Calculated properties

orthorhombic calcium copper zinc silicide (Ca₂CuZn₄Si₃) (C222), Si-site Sn (4-fold site), 1 in every 9 substituted | r2SCAN | DOS within ~0.4 eV of E_F: 0.244 states/eV per atom